Simulation summary

formula	symmetry	method	remark	alloy formation enthalpy from the P4/mmm parent compounds TiPt6Ga and TiPt6Zn [meV per atom]
Ti2Pt12ZnGa	I4/mmm, tetragonal	WC	doubtful: it includes the strain energy of another functional's geometry	-1.523